PBE+D3(BJ) run on WMoS₃Se (space group Cm, No. 8) finished: shortest distance from W to its first shell of neighbours = 2.395 Å, longest distance from W to its first shell of neighbours = 2.527 Å
MACE-MPA-0+D3(BJ) (machine-learned potential) run on Al₈Se₇S (space group Cm, No. 8) (remark: without LO-TO splitting) finished: highest zone-center phonon frequency = 434 cm-1
HSE06@PBE run on calcite-type InBO3 (space group R-3c) finished: theoretical smallest direct gap = 5.187 eV
DFT (LDA) run on CoBN₂ (space group P-6m2, No. 187) finished: volume = 10.2 Å³/atom